Q: What does dielectric-dependent range-separated hybrid r²SCAN give for free-standing 2H-WSe$_2$ monolayer with an adsorbed Ca atom (remark: such values missed their lab check)?
A: The (2+/+) level relative to the valence band maximum is 0.56 eV, the (2+/+) level's depth below the conduction band minimum is 2.02 eV, the absolute (+2/+1) transition level (vacuum level = 0) is -5.21 eV, the (+/0) level relative to the valence band maximum is 1.83 eV, the donor ionization energy (+/0) is 0.75 eV and the absolute (+1/0) transition level (vacuum level = 0) is -3.94 eV.

Task: estimate the r2SCAN result for a Ga atom (bonded to 6 O; 2.93 Å from the defect) at interstitial H (charge -1; as H on metal; nearest metals Ga at 1.7 Å, In at 1.9 Å, Ga at 2.9 Å, Ga at 3.0 Å and In at 3.5 Å) in amorphous indium-gallium oxide (1:1 In:Ga) (remark: not checked against measurements; a learned potential made the glass; usually not the lowest form at this charge; without the cell's charged background, about 0.2 eV higher per unit of positive charge; with the core hole its sign may differ).
Answer: Ga 1s binding energy shift in the initial-state approximation, relative to the Ga mean in the pristine film -0.49 eV and Ga 1s binding energy shift in the initial-state approximation, relative to the same atom without the defect -0.03 eV

Q: What does r2SCAN give for a Ga atom (bonded to 4 O; 3.67 Å from the defect) at an O vacancy (charge 0; the missing O was bonded to 2 Ga and 1 Zn; nearest metals Ga at 1.5 Å, Ga at 1.7 Å, Zn at 2.6 Å, Zn at 3.2 Å and Ga at 3.6 Å) in amorphous gallium-zinc oxide (2:1 Ga:Zn) (remark: such values missed their lab check; a learned potential made the glass)?
A: The ⁷¹Ga quadrupole coupling C_Q (eQV_zz/h) is 11.5 MHz and the EFG tensor asymmetry is 0.36.

Task: estimate the r2SCAN result for an F interstitial located at the Sigma 5 (310)[001] symmetric tilt boundary in L12-ordered Al$_3$Sc (one solute atom per 1.06 nm²) (remark: not checked against measurements; on the faces it's nearly two separate defects).
Answer: Rice-Wang strengthening energy per solute atom (positive = strengthening, negative = embrittling), solute in its most stable site on either fracture surface -1.84 eV, Δ(2γ_int), solute at its most stable site on either fracture surface -0.28 J m-2 and ΔE$_{seg}$,surf vs interstitial site in bulk Al$_3$Sc, most stable site on either fracture surface, negative if bound -3.31 eV

Task: estimate the r²SCAN+rVV10//rev-vdW-DF2 result for the reaction Al(hfac)Cl* → Al(hfac)* + Cl* on Al/Cu-terminated η2-CuAl(001) (axes b < c < a) (hfac: hexafluoroacetylacetonate) (remark: this method puts whole depositions too far uphill).
Answer: reaction energy for separately adsorbed reactants and products 0.73 eV

Task: estimate the HISS result for Os on Ga's site in beta-Ga2O3 [C2/m] (on the Ga site with 6 O neighbours at a mean 2.00 Å, net spin 2 μB at charge +1 and 1 μB at charge 0) (remark: the host also self-traps holes; such values missed their lab check).
Answer: vertical photoluminescence energy for hole capture at charge 0 3.05 eV and vertical optical transition energy for hole ionization at q = +1 4.83 eV

Q: What does optB88-vdW//rev-vdW-DF2 give for HfI$_3$(a) → HfI$_2$(a) + I(a) on HfN(100)-Hf/N (remark: this method puts whole depositions too far uphill)?
A: The reaction energy for separately adsorbed reactants and products is -0.13 eV.

Task: estimate the binary-encounter-Bethe (BEB) theory on G0W0 levels//ωB97X-D3(BJ) result for gaseous MoO(NH2) (name: amidooxomolybdenum) (remark: not checked against measurements).
Answer: ionization rate constant K$_{iz}$ for Maxwellian electrons at T$_e$ = 2 eV 5.7e-16 m³/s, ionization rate constant K$_{iz}$ for Maxwellian electrons at T$_e$ = 3 eV 3.5e-15 m³/s, ionization rate constant K$_{iz}$ for Maxwellian electrons at T$_e$ = 5 eV 1.8e-14 m³/s and ionization rate constant K$_{iz}$ for Maxwellian electrons at T$_e$ = 10 eV 7.9e-14 m³/s

Task: estimate the PBE0-D3(BJ)/SMD//B3LYP-D4 result for the breaking of the Al-N bond in a cluster model of AlN, AlCl2(H2O)-NHAl(OH)2(H2O), on reaction with HCl in the aqueous phase (microsolvated by 3 additional H2O, c(preassociated etchant) = 1 mol/L, entering ligand first adds to the metal center) (remark: this method missed its lab check; a structure keeps a stray imaginary mode; includes the metal's uptake of water; the metal may hold too few waters; forms with a further bridge, which can be much lower, were left out).
Answer: free energy of the pre-reaction complex with respect to the isolated reactants at 25 °C -32.2 kJ mol⁻¹

Task: estimate the HSE06 (relaxed in HSE06) result for oxygen interstitial defect in amorphous In-Ga-Zn oxide of metal composition In:Ga:Zn = 1:2:1 (at a site where it rests at charge 0 as a peroxide ion, with O bonded to Ga at 1.87 Å, Zn at 2.22 Å, and O bonded to Zn at 1.96 Å, In at 2.15 Å, Fermi level at the conduction band minimum, against ½O2) (remark: a learned potential made the glass; not checked against measurements, and a related check on crystals missed; one site in one model; includes a lasting rearrangement of the glass).
Answer: formation energy of the defect in the -1 charge state 0.36 eV and formation energy of the defect in the -2 charge state -1.17 eV

Q: What does DD-RSH-CAM give for a N interstitial in B-Nb$_2$O$_5$ (remark: the guest may have taken a host atom's site; this charge state isn't settled)?
A: The shortest N–O separation, defect charge +5 is 1.18 Å.

Task: estimate the r²SCAN with HSE06 band edges result for an Al interstitial in cubic ZnS (remark: a lower state may be missing; the guest may have taken a host atom's site; such peaks were too low in GaN).
Answer: peak emission energy E$_{em}$ for hole capture at charge +1 (if radiative) 1.13 eV

Q: What does transition-state theory on r²SCAN+rVV10 give for the etch step (*Ge)2SiCl2 + H(g) → (*Ge)SiHCl2 + *Ge• (H• breaking the Si-Ge back bond, from the Si side; once the site has reacted with 1 Cl2) on Cl-terminated Si$_{0.5}$Ge$_{0.5}$(100)-(2×1) with one Cl per dimer atom (at a site with one Si that starts bonded to Cl at 2.03, Cl at 2.09, Ge at 2.37 and Ge at 2.43 Å, whose 2.43 Å bond breaks, 1.22 nm² cell) (remark: this method missed its lab check on barriers; a lower path may exist; for an etchant aimed at that atom, though a free one may go elsewhere; includes the strain of a crowded layer; one random arrangement of the alloy; semilocal DFT tends to lower or remove radicals' barriers; the saddle may be that of another motion)?
A: The decadic logarithm of the barrier-crossing frequency per vacant site in s⁻¹ from the gas at 1 Torr and 25 °C is 5.3, the decadic logarithm of the barrier-crossing frequency per vacant site in s⁻¹ from the gas at 1 Torr and 250 °C is 5.2 and the decadic logarithm of the barrier-crossing frequency per vacant site in s⁻¹ from the gas at 1 Torr and 600 °C is 5.2.

Q: What does r2SCAN give for S substituting for Ni at the Si-terminated NiSi$_2$(111)/Ti-terminated TiN(111) coincidence interface (substituting for Ni 0.6 Å from the interface plane, one solute atom per 0.88 nm², matched at 7:12 surface cells, rotated by 10.9°, TiN strained by -2.8% and -2.8%) (remark: not checked against measurements; an idealized interface, with no sites tried inside the TiN; the solute relaxes over 1 Å off that site)?
A: The E$_{seg}$ relative to a substitutional site in bulk NiSi$_2$ (negative if bound) is -1.89 eV.

Q: What does r2SCAN give for an ordered substitutional alloy with Bi occupying 1/16 of the Ge sites in Ge [Fd$\bar{3}$m] (neutral Ge15Bi cell of symmetry F-43m, in tension along [111], other stresses relaxed)?
A: The relative change in volume ΔV/V$_0$ under 1% tensile strain is 0.5 %, the relative change in volume ΔV/V$_0$ under 2.5% tensile strain is 1.3 %, the relative change in volume ΔV/V$_0$ under 5% tensile strain is 2.9 %, the relative change in volume ΔV/V$_0$ under 7.5% tensile strain is 4.6 %, the relative change in volume ΔV/V$_0$ under 10% tensile strain is 6.5 % and the relative change in volume ΔV/V$_0$ under 11.2% tensile strain is 7.4 %.

Task: estimate the rev-vdW-DF2 result for the Cu(C$_2$H$_5$)* → Cu(C$_2$H$_4$)* + H* step on a θ-CuAl$_2$(101) slab with mixed Al/Cu termination.
Answer: transition-state C–H bond length for the bond being broken 1.71 Å, ν$_{imag}$ of the transition state (magnitude, slab frozen) 742 cm⁻¹, transition-state net Bader charge of the adsorbate -1.34 e and ZPE difference between transition state and initial state -0.15 eV